{"formula": "Al2SeS", "case": "sheet", "xc": "PET-OMat-S+D3(BJ) (machine-learned potential)", "mean in-plane stiffness (2D Young's modulus) [N/m]": 74.42}
{"formula": "indium(II) telluride", "case": "freestanding sheet", "xc": "DFT (LDA)", "mean in-plane stiffness (2D Young's modulus) [N/m]": 45.28}
{"formula": "InGaSe2", "case": "sheet", "xc": "DFT-PBEsol", "mean in-plane stiffness (2D Young's modulus) [N/m]": 59.14}
{"formula": "titanium disulphide", "case": "freestanding sheet", "xc": "DFT-PBE", "remark": "doubtful", "mean in-plane stiffness (2D Young's modulus) [N/m]": 62.78}
{"formula": "SnBiSbSe4", "case": "freestanding sheet", "xc": "DFT-PBE", "mean in-plane stiffness (2D Young's modulus) [N/m]": 84.30}
{"formula": "ordered In0.5Ga0.5S", "case": "freestanding sheet", "xc": "revPBE", "mean in-plane stiffness (2D Young's modulus) [N/m]": 57.63}
{"formula": "platinum(IV) selenide", "case": "freestanding sheet", "xc": "DFT-PBEsol", "mean in-plane stiffness (2D Young's modulus) [N/m]": 67.67}
{"formula": "tungsten(IV) selenide", "case": "freestanding sheet", "xc": "DFT-r2SCAN", "mean in-plane stiffness (2D Young's modulus) [N/m]": 123.3}
{"formula": "ordered InSe0.5S0.5", "case": "freestanding sheet", "xc": "DFT-PBE", "mean in-plane stiffness (2D Young's modulus) [N/m]": 50.21}
{"formula": "KBiCl4", "case": "freestanding sheet", "xc": "DFT-PBEsol", "mean in-plane stiffness (2D Young's modulus) [N/m]": 14.24}
{"formula": "CoClBr", "case": "freestanding sheet", "xc": "SevenNet-l3i5 (machine-learned potential)", "mean in-plane stiffness (2D Young's modulus) [N/m]": 37.28}
{"formula": "vanadium(IV) telluride", "case": "freestanding sheet", "xc": "DFT-PBEsol", "mean in-plane stiffness (2D Young's modulus) [N/m]": 49.78, "highest spin magnetic moment among all atomic sites [Bohr magnetons]": 0.882}
{"formula": "MoSSe", "case": "freestanding sheet", "xc": "DFT-PBE", "mean in-plane stiffness (2D Young's modulus) [N/m]": 113.5}
{"formula": "hafnium(IV) selenide", "case": "freestanding sheet", "xc": "SevenNet-l3i5 (machine-learned potential)", "mean in-plane stiffness (2D Young's modulus) [N/m]": 53.07}
{"formula": "WSSe", "case": "freestanding sheet", "xc": "MACE-MPA-0 (machine-learned potential)", "mean in-plane stiffness (2D Young's modulus) [N/m]": 122.6}
{"formula": "SnBi2Te4", "case": "sheet", "xc": "DFT-PBEsol", "mean in-plane stiffness (2D Young's modulus) [N/m]": 72.00}
{"formula": "ZrSe2", "case": "sheet", "xc": "DFT-PBE", "mean in-plane stiffness (2D Young's modulus) [N/m]": 61.45}
{"formula": "SnSSe", "case": "freestanding sheet", "xc": "PET-OMat-S (machine-learned potential)", "mean in-plane stiffness (2D Young's modulus) [N/m]": 56.65}
{"formula": "ordered PbS0.5Se0.5", "case": "freestanding sheet", "xc": "DFT-PBEsol", "mean in-plane stiffness (2D Young's modulus) [N/m]": 48.09}
{"formula": "GeSiCS", "case": "freestanding sheet", "xc": "PET-OMat-S (machine-learned potential)", "mean in-plane stiffness (2D Young's modulus) [N/m]": 80.56}
{"formula": "ZrSSe", "case": "freestanding sheet", "xc": "DFT-r2SCAN", "mean in-plane stiffness (2D Young's modulus) [N/m]": 74.07}
{"formula": "ordered Zr0.5Hf0.5PCl", "case": "freestanding sheet", "xc": "DFT-PBEsol", "mean in-plane stiffness (2D Young's modulus) [N/m]": 59.29}
{"formula": "manganous bromide", "case": "freestanding sheet", "xc": "DFT-r2SCAN", "remark": "not the ground state", "mean in-plane stiffness (2D Young's modulus) [N/m]": 32.36, "highest spin magnetic moment among all atomic sites [Bohr magnetons]": 4.523}
{"formula": "ordered WS1.5Se0.5", "case": "freestanding sheet", "xc": "PET-OMAD-S (machine-learned potential)", "mean in-plane stiffness (2D Young's modulus) [N/m]": 130.1}